First-principles data

With r2SCAN meta-GGA, we obtain for BaAg2Sn2 [I4/mmm, No. 139] (r2SCAN-relaxed structure) a product ρλ of resistivity and mean free path (constant mean free path, along a) of 19.3 ×10⁻¹⁶ Ω m², a product ρλ of resistivity and mean free path (constant mean free path, along c) of 13.1 ×10⁻¹⁶ Ω m² and a product ρλ of resistivity and mean free path (constant mean free path, from the conductivity's mean over directions) of 16.7 ×10⁻¹⁶ Ω m².